Crystal, System, Method, Remark, Result
single Ti_Mo defect on a site 4.0 Å under the stepped (321) surface of Mo, -, r2SCAN+rVV10 on rescaled rev-vdW-DF2 geometries, the same calculation in rev-vdW-DF2 missed its lab check on pure metals, E_f(Ti_Mo) with respect to solid Ti and Mo -0.87 eV
S substituting for one Mo atom at a depth of 3.1 Å in Si-terminated tetragonal MoSi2(112), S relaxes off the site, r2SCAN+rVV10 on rescaled rev-vdW-DF2 geometries, the same calculation in rev-vdW-DF2 missed its lab check on pure metals, "substitution energy ΔE_sub (S reservoir: H2S gas minus H2, Mo reservoir: solid Mo) 4.39 eV; E_seg (vs. equivalent site 5.0 Å deep, negative when this site is preferred) -0.93 eV"